Simulation summary

Cs2CdCl2Br2 in No. 139
functional: PBEsol
E_f: -1.65 eV/atom

NaBC in No. 187
functional: r2SCAN
E_f: -0.16 eV/atom

Ga2Al2P3Sb in R3m
functional: PET-OMat-S (machine-learned potential)
E_f: -0.35 eV/atom

NbSb4 in No. 15
functional: PBEsol
E_f: 0.05 eV/atom